Computed values

S at the N position (S_N) (site 4 of 4) in ScAl5N6 (R3, rhombohedral) (1 in 12) was studied in vdW-DF2 (remark: doubtful: it includes the strain energy of another functional's geometry), where its ΔE_sub equals 3.1 eV.
Na at the Sr position (Na_Sr) in ordered Sr0.5Ca0.5CAs2 (Pmmm, orthorhombic) (1 in 4) was studied in DFT (LDA), where its ΔE_sub equals 1.7 eV.
Within MACE-MPA-0 (machine-learned potential), Hf substituting for La in hexagonal La2O3 (P-3m1) (1 in 12) is found to have a ΔE_sub of 0.8 eV.
Within LAK, P substituting for Se (site 2 of 3) in SnSSe (P3m1) (1 in 12) (remark: doubtful: it includes the strain energy of another functional's geometry) is found to have a ΔE_sub of 2.1 eV.
Within PBE+D3(BJ), Pb at the In position (Pb_In) (site 1 of 2) in ordered In0.4Ga0.4Al0.2As (Cm, monoclinic) (1 in 6) (remark: doubtful: it includes the strain energy of another functional's geometry) is found to have a ΔE_sub of 1.2 eV.
Within DFT (PBEsol), Hg substituting for Ga (site 3 of 3) in InGa3P4 (R3m) (under +3% of biaxial strain in the (0001) plane ({111} on the underlying cubic axes), 1 in 12) is found to have a ΔE_sub of 1.6 eV.
Si at the Sb position (Si_Sb) in ordered Ga0.5Al0.5Sb0.5As0.5 (R3m, rhombohedral) (1 in 7) was studied in DFT (r2SCAN) (remark: doubtful), where its ΔE_sub equals 0.8 eV.
Within DFT (PBE), Sn at the Al position (Sn_Al) (next to 2 As and 2 P) in ordered AlP0.25As0.75 (Amm2, orthorhombic) (1 in 32) (remark: doubtful: it includes the strain energy of another functional's geometry) is found to have a ΔE_sub of 1.9 eV.
Mg substituting for In in In2Ge2O7 (Fd-3m) (1 in 8) was studied in DFT (PBEsol) (remark: doubtful: it includes the strain energy of another functional's geometry), where its ΔE_sub equals -0.8 eV.
Si at the Ga position (Si_Ga) (site 1 of 2) in InGa2As3 (P2_1, monoclinic) (1 in 8) was studied in PBEsol+D3(BJ) (remark: doubtful: it includes the strain energy of another functional's geometry), where its ΔE_sub equals 1.1 eV.
Within DFT (PBE), Ge at the Si position (Ge_Si) (9-fold site) in Ta5Si3 (Fmmm, orthorhombic) (1 in 12) (remark: doubtful: it includes the strain energy of another functional's geometry) is found to have a ΔE_sub of 0.9 eV.
O at the N position (O_N) (site 4 of 4) in Ge2HfN4 (Cc, monoclinic) (1 in 16) was studied in revPBE (remark: doubtful: it includes the strain energy of another functional's geometry), where its ΔE_sub equals -1.4 eV.
Sn at the Al position (Sn_Al) in ordered Ga0.75Al0.25As (I222, orthorhombic) (under +0.5% of biaxial strain in the (100) plane, 1 in 4) was studied in AM05 (remark: doubtful: it includes the strain energy of another functional's geometry), where its ΔE_sub equals 1.4 eV.
P at the O position (P_O) in cassiterite (SnO2) (under +2% of biaxial strain in the (001) plane, 1 in 16) was studied in DFT (LDA) (remark: doubtful: it includes the strain energy of another functional's geometry), where its ΔE_sub equals 6.0 eV.
Within DFT (r2SCAN), P at the Se position (P_Se) in HfSSe (P3m1, trigonal) (1 in 9) (remark: doubtful: it includes the strain energy of another functional's geometry) is found to have a ΔE_sub of 2.5 eV.
Sc at the Zr position (Sc_Zr) (4-fold site) in Zr3GeO8 (I-42m, tetragonal) (1 in 6) was studied in WC (remark: doubtful: it includes the strain energy of another functional's geometry), where its ΔE_sub equals 2.4 eV.
W at the vanadium position (W_V) in C15 HfV2 (Fd-3m, cubic) (1 in 16) was studied in DFT (r2SCAN), where its ΔE_sub equals -0.7 eV.
Within PET-OMat-S (machine-learned potential), Mo substituting for Ti in Ti2CGe MAX phase (P63/mmc) (1 in 16) is found to have a ΔE_sub of 1.1 eV.
Se at the Sb position (Se_Sb) in ordered AlSb0.25As0.75 (P-43m, cubic) (1 in 4) was studied in DFT (PBEsol), where its ΔE_sub equals -0.5 eV.
N substituting for O in α-AgGaO2 (R-3m) (1 in 14) was studied in DFT (PBEsol), where its ΔE_sub equals 4.1 eV.
Within MACE-MPA-0 (machine-learned potential), Y at the Ba position (Y_Ba) in Ba2NbRuO6 (Fm-3m, cubic) (1 in 8) (remark: doubtful) is found to have a ΔE_sub of 0.1 eV.
Within PBE+D3(BJ), I at the Se position (I_Se) in famatinite-type Cu3SbSe4 (1 in 16) (remark: doubtful: it includes the strain energy of another functional's geometry) is found to have a ΔE_sub of 0.0 eV.
Within DFT (LDA), Bi at the Te position (Bi_Te) in ordered MoS0.5SeTe0.5 (P3m1, trigonal) (under +1.6% of biaxial strain in the (0001) plane, 1 in 4) is found to have a ΔE_sub of 1.3 eV.
La substituting for Mg in MgZn2O3 (Cm) (1 in 6) was studied in PET-OMat-S (machine-learned potential), where its ΔE_sub equals -0.5 eV.
Within PBE+D3, Si at the Al position (Si_Al) in AlB2P3 (P3m1, trigonal) (1 in 4) (remark: doubtful: it includes the strain energy of another functional's geometry) is found to have a ΔE_sub of 0.5 eV.
Within PBEsol+D3(BJ), Bi at the Si position (Bi_Si) in Cu2HgSiSe4 (I-4, tetragonal) (1 in 4) (remark: doubtful: it includes the strain energy of another functional's geometry) is found to have a ΔE_sub of 1.3 eV.
Sb at the Si position (Sb_Si) in orthorhombic PdSi (1 in 16) was studied in PET-OMAD-S (machine-learned potential), where its ΔE_sub equals 1.0 eV.
Within PET-OMat-S (machine-learned potential), Ni at the Co position (Ni_Co) (site 5 of 6) in MnFeCo6 (Pmm2, orthorhombic) (1 in 24) is found to have a ΔE_sub of 0.0 eV.
Within DFT (r2SCAN), In substituting for Al in GaAlP2 (I-42d) (1 in 8) (remark: doubtful: it includes the strain energy of another functional's geometry) is found to have a ΔE_sub of 0.9 eV.
Sb at the Bi position (Sb_Bi) in β-Bi2Pd (under -1.2% of biaxial strain in the (001) plane, 1 in 18) was studied in PBE+D3(BJ), where its ΔE_sub equals 0.0 eV.
Within DFT (PBE), Al at the Sn position (Al_Sn) in VCo2Sn (Fm-3m, cubic) (1 in 8) is found to have a ΔE_sub of -1.4 eV.
Ba substituting for K in K2NaCl3 (P-3m1) (1 in 8) was studied in SevenNet-l3i5+D3(BJ) (machine-learned potential), where its ΔE_sub equals -1.5 eV.